| Formula | Space group | Case | Method | Remark | Energy difference ΔE with respect to the C2/m ordered configuration [meV/atom] |
|---|---|---|---|---|---|
| Li2SnI4 | P1, no. 1 | P1-type order, 38% pairs of dissimilar atoms | HSE12 | doubtful: it includes the strain energy of another functional's geometry | 3.939 |
| K3Ag2AuAs2 | P21/m, no. 11 | - | PBEsol+D3(BJ) | doubtful: it includes the strain energy of another functional's geometry | 4.060 |